{"formula": "Ti3MoRh2", "sg": "P4/mmm", "case": "(110) surface, 8.8 Å film", "xc": "HSE", "electronic DOS in a window of about ±0.2 eV centered on the Fermi energy [states/eV per atom]": 0.526}
{"formula": "BaCrS3", "sg": "P6_3/mmc, No. 194", "case": "(10-10) surface, d_slab = 5.7 Å", "xc": "GGA-PBEsol", "electronic DOS in a window of about ±0.2 eV centered on the Fermi energy [states/eV per atom]": 0.669, "spin polarisation in the vicinity of the Fermi level [%]": 67.95, "largest atomic spin magnetic moment [μB]": 1.770}